DFT results

We ran MACE-MPA-0 (machine-learned potential) on BaAl$_2$S$_4$ (space group I422) and found that its shear modulus (Hill average) is 18.99 GPa, its Young's modulus (Hill average) is 47.99 GPa, its elastic constant C11 is 55.25 GPa, its elastic constant C12 is 19.84 GPa, its elastic constant C13 is 18.12 GPa and its elastic constant C33 is 87.01 GPa. When TiCo$_6$Si$_6$ (space group P6/mmm) is calculated with MACE-MPA-0 (machine-learned potential), the volume is 11.9 Å³ per atom. When Ag2SbTe2Se (space group Cmc21) is calculated with PET-OMat-S (machine-learned potential), the volume is 32.9 Å³ per atom. When Cd substituting for Al in Ti3AlB4 (space group Pmmm) (1 in 4) is calculated with HSE, the density of states within about 0.4 eV of the Fermi level is 0.252 states/eV per atom. We ran GGA-PBEsol on Pd$_2$AgSn$_4$ (space group R$\bar{3}$m) and found that its energy of formation is -0.35 eV per atom. When a Rb$_2$AgVSe$_4$(100) slab (space group Fddd) (d$_{slab}$ = 5.9 Å) is calculated with GGA-PBEsol, the electron affinity is 3.78 eV. When ordered Zr$_{0.5}$Ti$_{0.5}$I$_{2.5}$Br$_{0.5}$ (space group Cm) is calculated with LDA, the density of states within about 0.4 eV of the Fermi level is 0.606 states/eV per atom and the spin polarisation near the Fermi level is 44.84 %. We ran HSE on a TaRu$_3$(0001) slab (space group R$\bar{3}$m) (d$_{slab}$ = 15.4 Å) and found that its work function is 4.53 eV. We ran HSE on PdAuAgIn$_2$ (space group P3m1) and found that its computed band gap is 0.00 eV. When the Na$_\text{Ti}$ defect in B11 TiAu (25% Na doping) is calculated with HSE, the density of states within about 0.4 eV of the Fermi level is 0.644 states/eV per atom. We ran r2SCAN+D3(BJ) on a neutral V vacancy (next to 4 Mo, 4 Rh and 6 V) in V3Mo2Rh (space group P4/mmm) (24-atom cell) and found that its density of states within about 0.4 eV of the Fermi level is 0.802 states/eV per atom. We ran r²SCAN on Fe$_2$Pd$_6$CuAg (space group Cm) and found that its net moment is 0.77 μB per atom. We ran HSE on the (100) surface of orthorhombic LaTiO3 (space group Pnma) (5.6 Å film) and found that its work function is 2.66 eV. When a Ti$_4$AuZn(110) slab (space group P4/mmm) (d$_{slab}$ = 4.2 Å) is calculated with GGA-PBEsol, the work function is 4.15 eV. We ran GGA-PBEsol on the Sn$_\text{Ga}$ defect (site 2 of 5) in In$_2$Ga$_5$As$_2$Sb$_5$ (space group P1) (substituted fraction x = 1/10) and found that its computed gap between filled and empty levels is 0.000 eV. When the (11-20) surface of OsTlO3 (space group R-3) (5.4 Å film) is calculated with r²SCAN (remark: doubtful: it includes the strain energy of another functional's geometry), the surface energy is 0.47 J/m². When a CaCo$_2$SiP(100) slab (space group I4mm) (d$_{slab}$ = 3.8 Å) is calculated with LDA, the density of states within about 0.2 eV of the Fermi level is 0.749 states/eV per atom. When Li$_2$InSbSe$_4$ (space group I$\bar{4}$m2) is calculated with GGA-PBEsol, the transverse speed of sound in a polycrystal is 2.410 km/s and the elastic Debye temperature is 282.3 K. We ran HSE on the Au$_\text{Ni}$ defect in La$_2$Ni$_2$Ga (space group P4/mbm) (substituted fraction x = 1/12) and found that its substitution energy is -0.78 eV. We ran GGA-PBEsol on a CaCuBi(10$\bar{1}$0) slab (space group P6$_3$mc) (d$_{slab}$ = 8.0 Å) and found that its surface energy is 1.00 J/m². When the Sb$_\text{N}$ defect (site 2 of 4) in ordered Ga$_{2.5}$Al$_{0.5}$N$_2$As (space group Cm) (substituted fraction x = 1/12) is calculated with r2SCAN+D3(BJ)-ATM, the substitution energy is 1.57 eV. We ran GGA-PBEsol on the neutral V$_\text{Y}$ defect (16-fold site) in Y$_3$Cu$_7$Zn$_2$ (space group C2/m) (36-atom cell, μ$_i$ = μ$_i$(pure element)) and found that its defect formation energy is 1.73 eV. We ran N12 on BaPtIrGe$_2$ (space group I$\bar{4}$m2) and found that its density of states within about 0.4 eV of the Fermi level is 0.465 states/eV per atom. When a SrIr$_2$In$_2$(100) slab (space group I4/mmm) (d$_{slab}$ = 6.7 Å) is calculated with LDA (remark: doubtful: it includes the strain energy of another functional's geometry), the surface energy is 1.36 J/m².